Calculations on the (001) surface plane of tetragonal Hf2Pd2InBi (I-42d) (Hf2InBi termination above 2 Pd, from the bulk band edges) with hybrid DFT (HSE06) yield an IP of 4.3 eV.